{"compound": "rhombohedral Mn3CoLi2O8", "space_group": "R3m", "system": "under biaxial strain of -1% in the (0001) plane", "method": "PBEsol", "mean atomic volume [A^3/atom]": 9.3}
{"compound": "monoclinic GeCSi10", "space_group": "Cm", "method": "PET-MAD-S 1.6 (machine-learned potential)", "mean atomic volume [A^3/atom]": 18.6}